Task: estimate the PBEsol ΔSCF on r2SCAN+rVV10 geometries result for a C atom (in C2H6N; bonded to 3 H and N; one of 2 alike) of the adsorbed product of the step SiMe3(NMe2) → SiMe3* + NMe2* on α-quartz SiO$_{2}$(0001) with Si–O–Si bridges closing the surface and no hydroxyls (coverage 0.70 per nm²) (remark: its lab check passed, but had no case like this; the product may have lower forms).
Answer: C 1s core ionization energy (relative to the vacuum level of the surface with no adsorbate, calibrated using one experimental peak) 291.04 eV

Task: estimate the r2SCAN with HSE06 band edges result for a niobium-on-copper substitution in Cu$_{2}$O (Pn$\bar{3}$m) (remark: a further charge may be stable).
Answer: highest stable defect charge state 0.00 e

Q: What does harmonic transition-state theory on RPBE//rev-vdW-DF2 give for the SiH$_{2}$Cl$_{2}$* → SiH$_{2}$Cl* + Cl* step on a CoSi(100) slab with Co/Si termination and 2.6 acac per nm² already adsorbed (1.56 nm² cell, acac: acetylacetonate) (remark: the barrier may be too low, as DFT didn't follow the whole path)?
A: The log10 of the backward rate constant in site⁻¹ s⁻¹ at 300 °C and unit coverages is 0.0 and the base-10 logarithm of the reaction probability per incident gas molecule at 300 °C, if not blocked by the layer is -19.5.

Q: What does DFT (r2SCAN) give for an O atom (bonded to 1 In and 2 Ga at 1.83 to 2.06 Å) in non-crystalline In–Ga–Zn oxide with [In]:[Ga]:[Zn] = 2:3:1 (defect-free, quenched sample 3) (remark: such values missed their lab check; a learned potential made the glass)?
A: The electric quadrupole coupling constant C_Q of the O-17 nucleus is 5.20 MHz and the quadrupolar asymmetry parameter η$_{Q}$ is 0.49.

Task: estimate the harmonic transition-state theory on RPBE//rev-vdW-DF2 result for the reaction H2O* → OH* + H* on Ru(0001) precovered with 1.3 dmbd per nm² (1.59 nm² cell, dmbd: 2,3-dimethylbutadiene) (remark: any barrier to entering the layer is left out).
Answer: base-10 logarithm of the reaction probability per incident gas molecule at 300 °C, if not blocked by the layer -6.8

Q: What does r2SCAN-D4/SMD//B3LYP-D4 give for H$_{2}$O$_{2}$ + In(OH)$_{2}$(NHInF$_{2}$(H$_{2}$O))(H$_{2}$O) → InF$_{2}$(OOH)(H$_{2}$O) + In(OH)$_{2}$(NH$_{2}$)(H$_{2}$O) in aqueous solution (undissociated molecules at 1 mol/L in pure water, no explicit solvent) (remark: checked against only a few measurements)?
A: The reaction free energy at 25 °C is 21.7 kJ mol⁻¹.

Task: estimate the r2SCAN+rVV10 result for the reaction Si-H + HCl → Si-Cl + H2 of one molecule with one Si-H bond in silicon-rich amorphous SiN:H containing 13 at.% hydrogen (modeled as Si$_{52}$N$_{56}$H$_{16}$) (at one 1.48 Å bond picked as typical, with the attacked Si bonded to 1 H, 2 N and 1 Si, and the leaving H to 1 Si, with the molecule beside it, before it reacts) (remark: the glass is a bond-switching model).
Answer: Bader charge on the attacked Si atom 2.06 e, Bader charge of the leaving hydrogen -0.65 e, partial charge (Bader) on the molecule's Cl -0.39 e and Bader charge on the transferred H atom 0.33 e

Task: estimate the ωB97M-V/SMD//B3LYP-D4 result for the transition state in the aqueous cleavage of the Si-C bond of Si(OH)3-CH3 (a cluster model of a low-k organosilicate) by water (4 further explicit waters, in pure water, direct path with no adduct; at this point: Si-O forms, Si-C breaks and 2 H transfers).
Answer: Wiberg bond order between the central Si and the leaving C 0.24, IAO partial charge of the central Si 1.88 e, leaving C atom charge (IAO) -1.00 e and Wiberg bond order (WBO) of the forming silicon–oxygen bond 0.61

Task: estimate the r2SCAN ΔSCF on r2SCAN+rVV10 geometries result for a surface W atom (bonded to 10 W, and to N and Ta of the adsorbate; 0.2 Å above the adsorbate-free surface's top heavy atom; one of 2 alike) beside intact adsorbed Ta(NMe2)5 on pristine tungsten (110) substrate (coverage 0.88 per nm²) (remark: its lab check passed, but had no case like this; partly dissociated, with a bond stretched by over 18%; at best metastable, as a reacted form is lower).
Answer: W 4f7/2 binding energy (referenced to the Fermi level, calibrated to one measured line) 31.27 eV, W 4f7/2 BE shift from the substrate signal -0.12 eV, initial-state part of BE(W 4f7/2) − BE(substrate W 4f7/2) -0.02 eV and screening component of the substrate-referenced tungsten 4f7/2 binding-energy shift -0.10 eV

Q: What does r2SCAN-D4//ωB97X-D3(BJ) give for the dissociative (e,2e) reaction of gas-phase SeH(NiPr$_{2}$) leading to neutral SeH and structurally rearranged NiPr$_{2}$⁺ (remark: not checked against measurements)?
A: The thermochemical threshold at 0 K is 6.46 eV.

Q: What does r2SCAN+rVV10//rev-vdW-DF2 give for HCOOH* → HCOO* + H* on Mo(321) precovered with 7.2 Cl/nm² (1.11 nm² cell) (remark: the same calculation in rev-vdW-DF2 missed its lab check on clean surfaces' barriers; the layer rearranges into a higher form than its reference, and a lower one may exist)?
A: The forward barrier E$_{a}$,fwd, referenced to the adsorbed reactant is 0.49 eV.

Task: estimate the hybrid DFT (HSE06) result for Fe on Ga's site next to Zn on Ga's site in β-Ga2O3 (C2/m) (charge -1, spin 5/2, on the Ga site with 4 O at a mean 1.84 Å and the Ga site with 6 O at a mean 2.00 Å, about C1 symmetry, nucleus: Zn with 4 O at 1.92 to 1.96 Å, part of the defect, 3.27 Å from the atom with the most spin) (remark: the isotropic part lacks core polarization).
Answer: isotropic part of the zinc-67 hyperfine coupling 0.91 MHz and axial hyperfine parameter b(⁶⁷Zn) (where A∥ = a + 2b) 0.25 MHz

Q: What does hybrid DFT (HSE06) give for a carbon-on-aluminum substitution in wurtzite AlN (P6$_{3}$mc) (net spin 0 μB at charge -1 and 1 μB at charge -2, in a metastable form at charge -1) (remark: it has rearranged away from the named sites; one charge is never the lowest (negative U); other motions may carry the capture; the carrier changes its orbital on the way; one vibration describes it poorly; from an extrapolated curve; such barriers missed their lab check, and real ones can be far lower)?
A: The Marcus activation energy for hole capture by the defect in charge state -2 is 1.03 eV.

Q: What does DFT (r2SCAN) give for oxygen interstitial (O_i) in a-In-Ga-Zn-O with In:Ga:Zn = 3:2:1 (at a site where it rests at charge 0 as a peroxide ion, with O bonded to In at 2.13 Å, In at 2.27 Å, and O bonded to In at 2.23 Å, In at 2.25 Å, In at 2.34 Å, Fermi level at the conduction band minimum, against ½O2) (remark: a learned potential made the glass; not checked against measurements, and a related check on crystals missed; one site in one model)?
A: The formation energy in charge state -2 is -0.81 eV.

Q: What does rev-vdW-DF2 give for the band of the N-C stretch of C bonded to two C and N (mixed with the C-C stretch of CH bonded to two C; one mode per cell) at the reacting site after the step aniline → NHPh* + H* (aniline dissociates at a bond to H) on pristine Cu(111) slab (0.9 nm² cell) (remark: the product may have lower forms)?
A: The average bond length for the stretching mode is 1.415 Å.

Q: What does rev-vdW-DF2 give for the band of the Mo-O stretch of O bonded to Mo (one mode per cell) at the reacting site after the step O-H* + MoF6 → O-MoF5* + HF on HfO$_{2}$($\bar{1}$11) (monoclinic, hydroxylated, terminal OH 2.3/nm², bridging OH 2.3/nm²) (1.3 nm² cell) (remark: other bonds also changed, which the equation doesn't show; the product may have lower forms)?
A: The average bond length for the stretching mode is 1.687 Å.

Task: estimate the rev-vdW-DF2 result for the Nb_Si defect 1.4 Å beneath the Si-terminated MnP-type RhSi(011) surface (axes b < a < c) (remark: this method missed its lab check on pure metals; a whole plane shifted sideways, so it may depend on the slab's size; reference state: a whole plane shifted sideways, so it may depend on the slab's size).
Answer: solute segregation energy (zero at the corresponding site 4.2 Å deep, negative where this site is more stable) -0.12 eV

Q: What does r2SCAN (VASP) give for N replacing Se at the I$_{2}$ fault, (0001) plane, in CdSe (P6$_{3}$mc) (charge -1)?
A: The Bader charge on N at the site closest to the fault plane is -1.3 e, the d$_{min}$(N–Cd) at the site closest to the fault plane is 2.180 Å, the distance of the N atom from its nominal position when occupying the site nearest the fault plane is 0.01 Å, the Bader charge of N far from the fault is -1.3 e, the minimum N–Cd distance far from the fault plane is 2.181 Å and the off-center displacement of N far from the fault is 0.01 Å.

Task: estimate the HISS result for fluorine interstitial (F_i) in a-In-Ga-Zn-O with In:Ga:Zn = 5:1:6 (remark: a learned potential made the glass; not checked against measurements; a lower hop is often missed; one hop doesn't show how mobile it is).
Answer: σ over sites of the minimum single-hop migration barrier, F at q = -1 0.51 eV

Task: estimate the LAK with a full core hole on r2SCAN geometries result for an O atom (neighbours Ga at 1.79 Å (which has 4 O), In at 2.15 Å (6 O), In at 2.16 Å (6 O); 3.67 Å from the defect) at an O vacancy (charge 0; the missing O was bonded to 1 In and 2 Zn; nearest metals In at 1.2 Å, Zn at 2.3 Å, Zn at 2.4 Å, In at 3.0 Å and Zn at 3.1 Å) in non-crystalline In–Ga–Zn oxide with [In]:[Ga]:[Zn] = 2:1:3 (1 eV broadening, energy scale calibrated to ZnO's measured peak) (remark: such values missed their lab check; a learned potential made the glass; includes a lasting rearrangement of the glass).
Answer: X-ray absorption onset E$_{onset}$ at the O K edge (0.25 Mb criterion) 531.86 eV, centre of gravity of the oxygen K-edge X-ray absorption spectrum over 528–548 eV 538.15 eV, position of the 1st of 3 absorption peaks at the O K edge 534.0 eV, energy of the 2nd of 3 peaks in the O K-edge XANES 537.4 eV and E$_{peak}$ (O K-edge absorption, peak 3 of 3) 539.2 eV

Q: What does r2SCAN on r2SCAN+rVV10 geometries give for an O atom (bonded to Ru; one of 2 alike) of intact adsorbed RuO4 on Si(110), with one H on each top Si atom (coverage 0.80 per nm²) (remark: at best metastable, as a reacted form is lower; a bond of the surface opens; less sure, as electrons probably drifted into a level that the hole pulls down)?
A: The q$_{Bader}$(O) with the core hole (hole charge included) is -0.46 e and the adsorbate Bader electron gain in the core-hole state (overstates charge transfer) is 0.68.

Q: What does rev-vdW-DF2 give for the reaction Ni(acac)2* → Ni(CH3C(O)CHC(CH2)O)(acac)* + H* on Ni/Si-terminated NiSi(111) precovered with 3.9 I per nm² (1.54 nm² cell, acac: acetylacetonate) (remark: this method missed its lab check on clean surfaces' barriers)?
A: The forward barrier E$_{a}$,fwd, referenced to the adsorbed reactant is 1.54 eV and the transition-state energy relative to the gas-phase reactant is -0.52 eV.

Q: What does DFT (r2SCAN) give for a regular Si-N bond near the interface of nitrided SiO$_{2}$ on Si(110) (0.2 Å into the amorphous SiO2 from interface 1, total charge 0, reaction: Si-N + H2 → Si-H + H-N) (remark: one path at one site in one model; may include a change elsewhere in the stack; not checked against measurements)?
A: The E$_{TS}$ − E$_{IS}$ is 1.03 eV, the reverse activation energy is 1.82 eV and the E$_{FS}$ − E$_{IS}$ is -0.80 eV.

Q: What does hybrid DFT (HSE06) give for interstitial indium ($\mathrm{In_{i}}$) diffusion in alpha-quartz GeO$_{2}$ (path: the lowest for long-range travel along one line, charge +3) (remark: a rival form or path lies close; an unconfirmed saddle; not checked against measurements)?
A: The migration volume (positive if pressure raises the barrier) is 4.0 Å³, the rate of change of the diffusion barrier with equibiaxial tensile strain in the (001) plane is -32 meV/%, the minimum strain derivative of the migration barrier over orientations, uniaxial stress along [100] (tensile strain positive) is -49 meV/% and the highest change in migration barrier per unit tensile strain over all orientations, uniaxial stress along [100] is 10 meV/%.